| formula | symmetry | system | method | remark | result | lab value |
|---|---|---|---|---|---|---|
| CsRbK2I4 | #10 | at 2 GPa | HSE06+BSE | - | index of refraction at 589 nm (excitons included) 1.964 | - |
| Mg4ZnO5 | #87 | - | HSE06 | - | theoretical minimum direct energy gap 5.697 eV | - |
| SnGe3Se2Te2 | #160 | - | r2SCAN+rVV10 | - | theoretical minimum direct energy gap 0.575 eV | - |
| CsCl-type rhodium aluminide | - | - | optPBE-vdW | - | cell volume per atom 13.6 Å³/atom | - |
| FeBiTe | #14 | - | MS0 | - | reciprocal of the direction-averaged inverse hole effective mass 0.394 m_0 | - |
| Cs3Rb3Zn2HgTe3 | #44 | - | r2SCAN | - | density 4.426 g/cc; mean NN distance 3.813 Å; a-axis length 6.233 Å; unit-cell edge length b 18.70 Å; c lattice constant 8.817 Å; Hg–neighbour distance averaged over the 8 closest atoms 3.819 Å | - |
| Rb5NaS2Te | #123 | - | PBEsol | doubtful | reciprocal of the direction-averaged inverse hole effective mass 2.145 m_0 | - |
| CuAuAl2O4 | P-6m2 | 1 + 1 superlattice | PBEsol | - | E_form -2.07 eV atom⁻¹ | - |
| LaIr2B2N | #139 | - | r2SCAN | - | density of electronic states g(E) within roughly 0.2 eV on either side of the Fermi level 0.164 states/eV per atom | - |
| MnRh | #221 | (110) in-plane biaxial strain of +1.6% | PBEsol | - | lowest zone-center optical phonon frequency (negative if imaginary) 209.6 cm⁻¹ | - |
| carbon | #227 | - | PBEsol+D3 | - | theoretical E_gap 4.39 eV | band gap = 5.3 eV (diamond, 0 K) |
| InGa5P3As3 | #156 | - | r2SCAN | - | reciprocal of the direction-averaged inverse hole effective mass 0.238 m_0 | - |